DFT results

## Sr3Ag2Ga7 (space group C2/m)
DFT-HSE06 results
N(E) within ~0.4 eV of E_F: 0.324 states/eV per atom